First-principles data

Compound; System; Method; Remark; Shortest bond from adsorbate O to surface Ti [Å]
MeSO3H adsorbed on TiN(111), with a full layer of O in the places of the next N; adsorbed without dissociation, 1.08/nm²; vdW-DF2; "an idealized termination; at best metastable, as a reacted form is lower in r2SCAN+rVV10; a bond of the surface opens"; 2.05